Calculated properties

At the PBEsol level, Sr3ReO6 [No. 87] shows an E_form of -2.50 eV per atom. At the r²SCAN+D3(BJ) level, a neutral Cu interstitial in BiIn2SbTe6 [Cm] (30-atom cell) shows a largest displacement of a host atom of 0.310 Å. According to PBEsol, Sb substituting for Sn in SnGeSi4 [I-4m2] (1 in 5) (remark: doubtful) has a substitution energy of 0.48 eV. At the vdW-DF2 level, the Tl_Rb defect in RbCu2I3 [No. 62] (1 out of 8) (remark: doubtful: it includes the strain energy of another functional's geometry) shows a substitution energy of 1.90 eV.